Simulation summary

Mn₂Co₄In₃Ga₃ (I4/mmm, #139) was studied in SevenNet-l3i5 (machine-learned potential), where its incompressibility equals 104 GPa.